First-principles data

With RPBE at r2SCAN's lattice, we obtain for C on Si's site next to Mg on Si's site in α-quartz SiO2 (P3221) (charge -2, C1 symmetry, local vibrational mode: the highest of 4, mainly a stretch of O-C) (remark: its lab check passed, but had no case like this) a harmonic wavenumber of 1375 cm-1.

With LAK ΔSCF on r2SCAN geometries, we obtain for an O atom (neighbours Zn at 1.97 Å (which has 4 O), Zn at 2.13 Å (5 O), In at 2.18 Å (6 O), In at 2.21 Å (5 O)) in non-crystalline InGaZnO4 formed by cooling at 3 kelvin per picosecond (melt-quench model no. 8, without defects) (remark: not checked against measurements; a learned potential made the glass) an O 1s core-level binding energy shift relative to the O average in the defect-free film of 0.15 eV.

Calculations on the reaction Ru(C6H6)(chd)* → Ru(cyclo[CCHCHCHCHCH])(chd)* + H* on Ru(0001) precovered with 2.5 CN per nm² (1.59 nm² cell, chd: 1,3-cyclohexadiene) with rev-vdW-DF2 (remark: this method missed its lab check on clean surfaces' barriers; any barrier to entering the layer is left out) yield an apparent activation energy relative to the gas-phase reactant of -1.33 eV.

With PBEsol on HSE06 geometries, we obtain for a pair made of the oxygen interstitial and the vacancy in diamond cubic elemental silicon (Fd-3m) (charge +1, spin 1/2, about C2v symmetry, nucleus: Si with 4 Si at 2.35 to 2.38 Å, 3.63 Å from the atom with the most spin, mean of 2 alike) (remark: another electronic state than HSE06's) a Voronoi spin population of the atom of 0.010 electrons.

Calculations on the reaction Al* + 3 F* + SiCl4(g) → Al vacancy + AlF2Cl(g) + SiFCl3(g) at a top Al atom (originally bonded to 2 O and 2 F) on amorphous Al2O3 with 7.2 F per nm² (1.11 nm² cell) with RPBE//r2SCAN+rVV10 (remark: r2SCAN+rVV10 missed its lab check on which materials etch; one patch of a glass that a learned potential made; the surface is metastable, as it has a lower form) yield an overall reaction energy per removed atom of 1.49 eV.

Calculations on a substrate-free ZrO2 film with a thickness of 6 cation layers, cut parallel to the (100) plane of the polar Pca21 crystal (polar along c, 1 × (2 N in place of 3 O) on each face of the 26 Å² cell) with r2SCAN+rVV10 (remark: not checked against measurements) yield an average metal–nitrogen bond distance for N bonded to 4 cations on the side with the higher vacuum level of 2.14 angstrom, an average Bader charge of N bonded to 4 cations at the surface with the higher vacuum level of -1.66 e, an average metal–oxygen bond distance for O bonded to 2 cations on the side with the higher vacuum level of 2.03 angstrom, an average Bader charge of O bonded to 2 cations at the surface with the higher vacuum level of -1.31 e, an average metal–oxygen bond distance for O bonded to 4 cations on the side with the higher vacuum level of 2.24 angstrom and an average Bader charge of O bonded to 4 cations at the surface with the higher vacuum level of -1.38 e.

With HSE06 on r2SCAN geometries, we obtain for an O atom (bonded to 3 Ga at 1.88 to 1.92 Å) (the higher in coupling of 2 such) in amorphous Ga2O3 (defect-free, quenched sample 2) (remark: such values missed their lab check; a learned potential made the glass) a C_Q(¹⁷O) of 5.65 MHz.

With r2SCAN+rVV10, we obtain for EtSH adsorbed on bare monoclinic HfO2(-111) (coverage 0.76 per nm², intact) (remark: not checked against measurements; at best metastable, as a reacted form is lower in r2SCAN+rVV10) a binding energy to the surface (negative if bound) of -1.18 eV.

Calculations on the AlBrI* → AlBr* + I* step on the Al-terminated γ-TiAl(110) slab with harmonic transition-state theory on r2SCAN+rVV10//rev-vdW-DF2 (remark: the same calculation in rev-vdW-DF2 missed its lab check on barriers; the slab's lower magnetic state isn't used) yield a log10(kf/s⁻¹) at 200 °C of 9.9, a log10(kf/s⁻¹) at 300 °C of 10.3, a log10(kf/s⁻¹) at 400 °C of 10.7 and a log10 of the reverse rate constant in s⁻¹ at 300 °C, per site at unit coverages of 11.7.

With r2SCAN-D4//ωB97X-D3(BJ), we obtain for the gas-phase dissociation PhEt → CH2Ph + CH3 (parent molecule: ethylbenzene) (remark: not checked against measurements) a BDE(0 K) of 2.89 eV.

With transition-state theory on optB88-vdW//r2SCAN+rVV10, we obtain for the reaction Ti(NMe2)4 → C8H23N4Ti* + H* (by C-H scission; Ti(NMe2)4 = tetrakis(dimethylamido)titanium) on pristine Mo(110) (surface cell area 1.12 nm², p = 10 Pa) (remark: r2SCAN+rVV10 missed its lab check on sticking probabilities) a log10 of the net rate per site in s⁻¹ at 150 °C, ignoring competing reactions of 4.2, a log10 of the net rate per site in s⁻¹ at 250 °C, ignoring competing reactions of 4.2, a log10 of the net rate per site in s⁻¹ at 350 °C, ignoring competing reactions of 4.1 and a log10 of the net rate per site in s⁻¹ at 450 °C, ignoring competing reactions of 4.1.

With GGA-PBEsol, we obtain for interstitial vanadium (V, which isn't a vacancy) in wurtzite AlN (P63mc) (in the lowest form on its migration path) (remark: depends on the cell's size; a rival form or path lies close; not checked against measurements) a ΔV_rel (q = +2, EF = EV) of 10.2 Å^3 and an Ω_rel for q = +2 with EF at the conduction-band minimum of 23.4 Å^3.